DFT results

HfO2:Al (Pca2₁, Al on 6.25% of cation sites, 1.56% of O sites vacant for charge balance), dopants filling adjacent (010) cation planes in turn, Hf30Al2O63 supercell, cell shape and volume relaxed to zero stress / r²SCAN+rVV10 / mean static permittivity (at fixed strain): 21.7 / static permittivity along the long axis a (at fixed strain): 18.0 / static permittivity along b (at fixed strain): 23.3 / static permittivity along the polar axis c (at fixed strain): 23.8
TiO2 (anatase, 8 f.u.) with Ti partially replaced by 4 In and 4 Ta, most stable configuration found, cell and ions fully relaxed, P2/c symmetry, ideal anatase axes (a ≤ b), single-domain response at fixed strain, T = 0 K / DFT (LDA) (remark: the same calculation in r2SCAN+rVV10 missed its lab check) / mean static permittivity: 11.7 / static permittivity along a: 12.1 / static permittivity along b: 12.1 / static permittivity along c: 11.0
vacancy-compensated Ag-doped ZrO2 (monoclinic, P21/c) with 6.25% Ag on cation sites and 4.69% vacancies on O sites, relaxed lattice parameters and positions (zero stress), one Zr30Ag2O61 SQS, no configurational averaging / DFT-HSE06 / mean static permittivity (at fixed strain): 18.8 / lowest principal static permittivity (at fixed strain): 16.4 / middle principal static permittivity (at fixed strain): 19.7 / highest principal static permittivity (at fixed strain): 20.4
anatase TiO2 with 2 Y for Ti and 2 interstitial Li in 8 formula units, lowest arrangement found, stress-free, space group P-1, the ideal anatase cell's axes a ≤ b, single domain at 0 K and fixed strain / DFT-PBEsol (remark: the same calculation in r2SCAN+rVV10 missed its lab check; the anatase cell is partly reconstructed) / mean static permittivity: 33.5 / static permittivity along a: 43.1 / static permittivity along b: 30.0 / static permittivity along c: 27.4
tetragonal P42/nmc Hf0.5Zr0.5O2 with Ce substituting 12.5% of the cations, epitaxial constraint: polar phase (111), biaxial strain +2%, orientation of lowest energy for this phase, 1 SQS, Hf14Zr14Ce4O64 / DFT-PBEsol (remark: the same calculation in r2SCAN+rVV10 missed its lab check; the tetragonal cell is distorted, and is tetragonal only on average) / mean static permittivity (at fixed strain): 34.1 / static permittivity normal to the film (at fixed strain, with its fourfold axis at about 55° to the film's normal): 31.8 / lowest principal static permittivity (at fixed strain): 23.6 / middle principal static permittivity (at fixed strain): 37.2 / highest principal static permittivity (at fixed strain): 41.3
P21/c-Hf0.5Zr0.5O2, relaxed lattice parameters and positions (zero stress), one Hf16Zr16O64 SQS, no configurational averaging / r²SCAN+rVV10 / mean static permittivity (at fixed strain): 18.5 / lowest principal static permittivity (at fixed strain): 15.1 / middle principal static permittivity (at fixed strain): 19.3 / highest principal static permittivity (at fixed strain): 21.1
polar Pca2₁ ZrO2 with cation-site fractions of 3.12% In and 3.12% Ta, relaxed lattice parameters and positions (zero stress), one Zr30InTaO64 SQS, no configurational averaging / DFT-PBEsol / mean static permittivity (at fixed strain): 26.4 / static permittivity along the long axis a (at fixed strain): 22.7 / static permittivity along b (at fixed strain): 29.0 / static permittivity along the polar axis c (at fixed strain): 27.5
periodic stack of TiO2 and ZrO2 (110) layers sharing one rutile lattice, 1 and 3 cation planes in turn, stress-free, space group Pm, the ideal rutile cell's axes a ≤ b, single domain at 0 K and fixed strain / r²SCAN+rVV10 with PBEsol's Born charges and ε∞ (remark: this method missed its lab check; the cell is polar, so this may be a frozen ferroelectric's response; undoped rutile TiO2 comes out much too soft) / mean static permittivity: 35.6 / static permittivity normal to the layers: 39.4 / static permittivity along a: 37.2 / static permittivity along b: 37.2 / static permittivity along c: 32.4
Al-doped anatase TiO2 with 1 Al on the Ti sublattice and 1 H at interstitial sites per 8 f.u., lowest-energy configuration found, relaxed to zero stress, space group P1, parent anatase axes with a ≤ b, single domain at 0 K and constant strain / DFT (LDA) (remark: the same calculation in r2SCAN+rVV10 missed its lab check) / mean static permittivity: 36.5 / static permittivity along a: 41.6 / static permittivity along b: 44.6 / static permittivity along c: 23.2
tetragonal (P42/nmc) HfO2 with Al on 6.25% of the cation sites and V on 6.25% of the cation sites, stress-free, one quasi-random Hf28Al2V2O64 cell / DFT-PBEsol (remark: the same calculation in r2SCAN+rVV10 missed its lab check; the tetragonal cell is distorted, and is tetragonal only on average) / mean static permittivity (at fixed strain): 33.9 / lowest principal static permittivity (at fixed strain): 20.5 / middle principal static permittivity (at fixed strain): 39.1 / highest principal static permittivity (at fixed strain): 42.2
Sc/Nb co-doped tetragonal HfO2 (P42/nmc) with 12.5% Sc and 12.5% Nb on the cation sites, relaxed lattice parameters and positions (zero stress), one Hf24Sc4Nb4O64 SQS, no configurational averaging / r²SCAN+rVV10 (remark: this method missed its lab check; the tetragonal cell is distorted, and is tetragonal only on average) / mean static permittivity (at fixed strain): 42.8 / lowest principal static permittivity (at fixed strain): 18.8 / middle principal static permittivity (at fixed strain): 47.8 / highest principal static permittivity (at fixed strain): 61.9
polar orthorhombic (Pca21) Hf0.5Zr0.5O2 with Ca on 3.12% of the cation sites and compensating vacancies on 1.56% of the O sites, (001) film at +1% biaxial strain, one quasi-random Zr16Hf15CaO63 cell / DFT-r2SCAN (remark: not checked against measurements) / mean static permittivity (at fixed strain): 24.9 / static permittivity normal to the film (at fixed strain): 26.4 / mean optical permittivity: 4.80 / static permittivity along the long axis a (at fixed strain): 21.2 / static permittivity along b (at fixed strain): 27.1 / static permittivity along the polar axis c (at fixed strain): 26.4
perovskite SrTiO3 with 1 Y for Ti and 1 Ta for Ti in 8 formula units, lowest arrangement found, stress-free, space group P1, pseudocubic axes a ≤ b ≤ c, single domain at 0 K and fixed strain / r²SCAN+rVV10 with PBEsol's Born charges and ε∞ (remark: this method missed its lab check; the cell is polar, so this may be a frozen ferroelectric's response; omits the quantum motion that keeps real SrTiO3 non-polar) / mean static permittivity: 67.8 / static permittivity along a: 80.5 / static permittivity along b: 81.8 / static permittivity along c: 41.1
monoclinic P21/c HfO2 co-doped with Y (12.5%) and Ta (12.5%) on the cation sublattice, relaxed lattice parameters and positions (zero stress), one Hf24Y4Ta4O64 SQS, no configurational averaging / r²SCAN+rVV10 / mean static permittivity (at fixed strain): 18.4 / lowest principal static permittivity (at fixed strain): 14.9 / middle principal static permittivity (at fixed strain): 19.2 / highest principal static permittivity (at fixed strain): 21.1
monoclinic (P21/c) HfO2 with Ge on 25% of the cation sites, stress-free, one quasi-random Hf24Ge8O64 cell / DFT-r2SCAN (remark: the monoclinic phase is strongly distorted) / mean static permittivity (at fixed strain): 21.6 / lowest principal static permittivity (at fixed strain): 15.4 / middle principal static permittivity (at fixed strain): 20.2 / highest principal static permittivity (at fixed strain): 29.0
t-Hf0.5Zr0.5O2:Y (P42/nmc) with 12.5% Y on the cation sublattice and 3.12% charge-compensating V_O on the O sublattice, epitaxial constraint: polar phase (111), biaxial strain 0%, orientation of lowest energy for this phase, 1 SQS, Hf14Zr14Y4O62 / DFT-r2SCAN (remark: the same calculation in r2SCAN+rVV10 missed its lab check; the tetragonal cell is distorted, and is tetragonal only on average) / mean static permittivity (at fixed strain): 27.8 / static permittivity normal to the film (at fixed strain, with its fourfold axis at about 55° to the film's normal): 27.0 / lowest principal static permittivity (at fixed strain): 26.7 / middle principal static permittivity (at fixed strain): 27.0 / highest principal static permittivity (at fixed strain): 29.7